First-principles data

| compound | case | theory | remark | upper bound on log10(k∞/s⁻¹) at 200 °C | upper bound on log10(k∞/s⁻¹) at 300 °C | upper bound on log10(k∞/s⁻¹) at 400 °C |
|---|---|---|---|---|---|---|
| the gas-phase reaction [Ge(OH)2]2 → 2 Ge(OH)2 | - | a collision-limit estimate on r2SCAN-D4//PBE0-D3(BJ) | not checked against measurements | 8.2 | 10.0 | 11.2 |
| gas-phase reaction PI → P + I | - | a collision-limit estimate on CCSD(T)//PBE0-D3(BJ) | not checked against measurements | -7.1 | -3.4 | -0.7 |
| gas-phase reaction AsCl2(NiPr2) → AsCl2 + NiPr2 | - | a collision-limit estimate on ωB97M(2)//PBE0-D3(BJ) | not checked against measurements | -8.2 | -3.3 | 0.1 |
| gas-phase reaction HfF(OMe)3 → HfF(OMe)2 + OMe | - | a collision-limit estimate on r2SCAN-D4//PBE0-D3(BJ) | not checked against measurements | -31.3 | -22.3 | -15.9 |
| the gas-phase reaction [BeBr2]2 → 2 BeBr2 | - | a collision-limit estimate on CCSD(T)//PBE0-D3(BJ) | not checked against measurements | 6.3 | 8.2 | 9.6 |
| gas-phase reaction Ta(O)Et3 → Ta(O)Et2 + Et | - | a collision-limit estimate on ωB97M-V//PBE0-D3(BJ) | not checked against measurements | -15.1 | -9.1 | -4.9 |
| gas-phase reaction Ni(CO)4 → Ni(CO)3 + CO | - | a collision-limit estimate on r2SCAN-D4//PBE0-D3(BJ) | not checked against measurements | 3.2 | 5.8 | 7.6 |
| gas-phase reaction Sn(CH2tBu)Cl3 → SnCl3 + CH2tBu | - | a collision-limit estimate on ωB97M(2)//PBE0-D3(BJ) | not checked against measurements | -12.0 | -6.4 | -2.4 |
| gas-phase reaction Al(iPr-amd)3 → Al(iPr-amd)2 + iPr-amd | iPr-amd: N,N'-diisopropylacetamidinato | a collision-limit estimate on PBE0-D3(BJ) | not checked against measurements | -26.7 | -18.1 | -12.0 |
| the gas-phase reaction Si(NMe2)(OMe)3 → Si(NMe2)(OMe)2 + OMe | - | a collision-limit estimate on PBE0-D3(BJ) | not checked against measurements | -33.5 | -24.3 | -17.8 |
| gas-phase reaction Ti(NMe2)4 → Ti(NMe2)3 + NMe2 | - | a collision-limit estimate on ωB97M(2)//PBE0-D3(BJ) | not checked against measurements | -18.0 | -11.4 | -6.8 |
| gas-phase reaction NbCl4 → NbCl3 + Cl | - | a collision-limit estimate on r2SCAN-D4//PBE0-D3(BJ) | not checked against measurements | -28.5 | -20.5 | -14.9 |
| the gas-phase reaction InF3(NH2Me) → InF3 + MeNH2 | - | a collision-limit estimate on ωB97M-V//PBE0-D3(BJ) | not checked against measurements | 0.7 | 3.6 | 5.7 |
| gas-phase reaction ZnCl2(SMe2) → ZnCl2 + Me2S | - | a collision-limit estimate on ωB97M(2)//PBE0-D3(BJ) | not checked against measurements | 8.6 | 10.0 | 10.9 |
| gas-phase reaction SnCl3(iPr-amd) → SnCl3 + iPr-amd | iPr-amd: N,N'-diisopropylacetamidinato | a collision-limit estimate on PBE0-D3(BJ) | not checked against measurements | -14.1 | -8.0 | -3.7 |
| the gas-phase reaction MoOBr3 → MoBr3 + O | - | a collision-limit estimate on r2SCAN-D4//PBE0-D3(BJ) | not checked against measurements | -51.3 | -39.4 | -31.1 |
| the gas-phase reaction [Sc(NCO)3]2 → 2 Sc(NCO)3 | - | a collision-limit estimate on r2SCAN-D4//PBE0-D3(BJ) | not checked against measurements | -4.2 | -0.1 | 2.8 |
| gas-phase reaction ZrBr → Zr + Br | - | a collision-limit estimate on CCSD(T)//PBE0-D3(BJ) | not checked against measurements; spin-orbit coupling is treated only roughly; a ground state's spin is unsure | -26.8 | -19.6 | -14.6 |
| gas-phase reaction Cu(nacnac)(CO) → Cu(nacnac) + CO | nacnac: N,N'-dimethyl-2,4-pentanediiminato | a collision-limit estimate on ωB97M(2)//PBE0-D3(BJ) | not checked against measurements | 1.0 | 4.0 | 6.0 |
| the gas-phase reaction BiH2(SMe) → BiH2 + SMe | - | a collision-limit estimate on ωB97M(2)//PBE0-D3(BJ) | not checked against measurements | -5.2 | -1.3 | 1.5 |
| the gas-phase reaction InHF2 → InHF + F | - | a collision-limit estimate on CCSD(T)//PBE0-D3(BJ) | not checked against measurements | -34.1 | -25.2 | -18.9 |
| the gas-phase reaction NiCl2(thf) → NiCl2 + THF | thf: tetrahydrofuran | a collision-limit estimate on ωB97M(2)//PBE0-D3(BJ) | not checked against measurements | 6.1 | 8.0 | 9.3 |
| gas-phase reaction Mg(tBu)Cl → MgCl + tBu | - | a collision-limit estimate on ωB97M(2)//PBE0-D3(BJ) | not checked against measurements | -2.9 | 0.9 | 3.6 |
| the gas-phase reaction RuH2(CO)4 → RuH(CO)4 + H | - | a collision-limit estimate on CCSD(T)//PBE0-D3(BJ) | not checked against measurements | -17.4 | -11.3 | -7.1 |
| the gas-phase reaction Cu(thd) → Cu + thd | thd: 2,2,6,6-tetramethyl-3,5-heptanedionato | a collision-limit estimate on PBE0-D3(BJ) | not checked against measurements | -17.1 | -10.9 | -6.6 |
| gas-phase reaction HfI(OMe)3 → Hf(OMe)3 + I | - | a collision-limit estimate on PBE0-D3(BJ) | not checked against measurements | -22.0 | -14.9 | -9.8 |
| gas-phase reaction BCl(OiPr)2 → B(OiPr)2 + Cl | - | a collision-limit estimate on ωB97M(2)//PBE0-D3(BJ) | not checked against measurements | -39.6 | -29.6 | -22.6 |
| the gas-phase reaction GaHBr2 → GaBr2 + H | - | a collision-limit estimate on ωB97M-V//PBE0-D3(BJ) | not checked against measurements | -17.9 | -11.9 | -7.7 |
| gas-phase reaction [Sr(NMe2)2]2 → 2 Sr(NMe2)2 | - | a collision-limit estimate on CCSD(T)//PBE0-D3(BJ) | not checked against measurements | -12.5 | -7.1 | -3.2 |
| gas-phase reaction Mg(iPrCp)2 → Mg(iPrCp) + iPrCp | - | a collision-limit estimate on ωB97M-V//PBE0-D3(BJ) | not checked against measurements | -16.7 | -10.0 | -5.3 |
| gas-phase reaction GaMe2(SiMe3) → GaMe2 + SiMe3 | - | a collision-limit estimate on ωB97M(2)//PBE0-D3(BJ) | not checked against measurements | -14.0 | -8.4 | -4.5 |
| gas-phase reaction Ge(SiH3)Cl3 → Ge(SiH3)Cl2 + Cl | - | a collision-limit estimate on CCSD(T)//PBE0-D3(BJ) | not checked against measurements | -23.9 | -16.6 | -11.6 |